Calculated properties

## tin phosphide SnP7 (R-3), gap: HSE06, wavelength: 589, thickness: 500
r2SCAN meta-GGA results
computed E_P at the smallest direct gap: 1.96 eV

## lithium gallium selenide LiGaSe2 (Pna21), gap: HSE06, wavelength: 589, thickness: 500
r2SCAN+rVV10 results
computed E_P at the smallest direct gap: 3.27 eV

## V2SiO4 (Fd-3m), gap: HSE06, wavelength: 589, thickness: 500
r2SCAN+U results
computed E_P at the smallest direct gap: 0.39 eV

## RbTlSbF5 (Cm), gap: HSE06, wavelength: 589, thickness: 500
r2SCAN+rVV10 results
computed E_P at the smallest direct gap: 1.33 eV